When Ni at an interstitial site (Ni_i) in m-HfO2 (charge -1, spin 1/2, about C1 symmetry, nucleus: Hf with 7 O at 2.06 to 2.32 Å and 1 Ni at 2.56 Å, 2.56 Å from the atom with the most spin) is calculated with DD-PBE0 on HSE06 geometries (remark: hardly checked against measurements for such a metal; this charge is never the stable one; the orbital term is left out, and may be large; the isotropic part lacks core polarization), the ¹⁷⁷Hf isotropic hyperfine parameter a_iso is 17.8 MHz and the ¹⁷⁷Hf dipolar HFC A_dip (A∥ = A_iso + 2A_dip) is 4.07 MHz.